First-principles data

Calculations on Ca,Ta-codoped polar orthorhombic ZrO2 (Pca2₁) with 6.25% Ca and 12.5% Ta on the cation sites (zero stress, single Zr26Ta4Ca2O64 SQS cell, homogeneous polarization switching with polar and spacer layers interchanged) with r2SCAN+rVV10 (remark: not checked against measurements; the saddle didn't fully converge; the band's highest image may be no saddle; another path to the same state is lower) yield an activation barrier for ferroelectric switching of 75.8 meV per formula unit. With harmonic transition-state theory on optB88-vdW//rev-vdW-DF2, we obtain for the reaction Ni(CH2CHCH2)(Cp)* → Ni(cyclo[CCHCHCHCH])(CH2CHCH2)* + H* on Ni-terminated δ-Ni2Si(100) (axes b < a < c) precovered with 22.9 Ni per nm² (1.05 nm² cell) (remark: the same calculation in rev-vdW-DF2 missed its lab check on clean surfaces' barriers; the program warned about an electronic state; may be too fast, as any rise to the separated fragments isn't counted) a log10 of the reaction probability per gas-surface collision at 300 °C of 0.0. With ωB97M-V/C-PCM//B3LYP-D4, we obtain for F⁻ attack on a SiH(GeH3)2-OH cluster representing SiGe with Si–O bond rupture in aqueous medium (1 M etchant, 3 more waters treated explicitly, associative channel) (remark: this method missed its lab check) a complexation free energy at 25 °C (reactant complex minus separated reactants) of 21.9 kJ/mol, a free energy of the Si–F bond-forming transition state TS1 relative to the isolated reactants at 25 °C of 30.6 kJ/mol, a ΔG of the adduct intermediate with respect to the separate reactants at 25 °C of 15.0 kJ/mol and a Gibbs energy ΔG of the post-reactive complex relative to the reactants at infinite separation (25 °C) of 85.2 kJ/mol. With rev-vdW-DF2, we obtain for RhCl(PF3)2 adsorbed on Rh(211) precovered with 5.6 Cl per nm² (1.78 nm² cell) (remark: a bond is so stretched that an adsorbate may be little more than its pieces; an adsorbed state may be short-lived; it may split as it lands) a minimum Rh(ads)-Rh(surf) bond distance of 2.57 angstrom, a shortest Cl–Rh bond length between adsorbate and surface of 2.41 angstrom, a shortest P–Rh bond length between adsorbate and surface of 2.18 angstrom, a Rh-Cl bond length of the adsorbed species of 2.35 angstrom, a Rh-P bond length of the adsorbed species of 2.18 angstrom and a longest F-P bond length in the adsorbate of 1.58 angstrom. Calculations on the etch step (*N)2(*NH)SiCl + HF(g) → (*N)(*NH)SiClF + *NH (HF breaking the Si-N back bond (to *N)) on NH2/NH-terminated β-Si3N4(0001) (6.0 NH2/nm², 6.0 NH/nm²) (1.50 nm² supercell) with HSE06-D3(BJ)//r2SCAN+rVV10 with a ωB97M-V cluster correction (remark: r2SCAN+rVV10 missed its lab check on barriers; a higher saddle may lie on the way; the saddle covers only a later part of the step; the saddle covers only part of the step) yield an Ea,rev of 0.72 eV. Calculations on outward diffusion of S at the Si-terminated NbSi2(10-12) surface (1.0 S atoms/nm², from its most stable site 2.15 to 4.3 Å deep to that up to 2.15 Å deep) with RPBE on rescaled rev-vdW-DF2 geometries (remark: not checked against measurements; metastable, as a structure with a displaced host atom lies over 1 eV lower; the saddle leads to a state with a displaced host atom; not the effective barrier, as the route passes a lower minimum that would trap the atom) yield a saddle-point energy relative to the initial site, ZPE not included of 0.12 eV. With HSE06 on r2SCAN+rVV10 geometries, we obtain for Sr-substituted polar orthorhombic Hf0.5Zr0.5O2 with Sr on 3.12% of cation sites and 1.56% of the O sites vacant to compensate it (uniform switching through the tetragonal structure, (111) film, ε_biax = -1%, one quasirandom Zr16Hf15SrO63 cell) (remark: not checked against measurements) an activation barrier for ferroelectric switching of 54.5 meV per formula unit. With r2SCAN meta-GGA, we obtain for the 11 non-hydroxyl O atoms (those within 4 Å of the defect) at interstitial H (charge -1; as a hydroxyl; nearest metals Ga at 2.3 Å, Ga at 2.5 Å, In at 2.6 Å, Ga at 2.6 Å and In at 2.9 Å) in a-In-Ga-O (cation ratio In:Ga = 1:1) (remark: not checked against measurements; a learned potential made the glass; metals trap two of the electrons, and in HSE06 such forms are almost never as stable as charge +1; includes a lasting rearrangement of the glass; without the cell's charged background, about 0.2 eV higher per unit of positive charge) a mean initial-state chemical shift in O 1s binding energy with respect to the same sites in the defect-free host of -0.13 eV.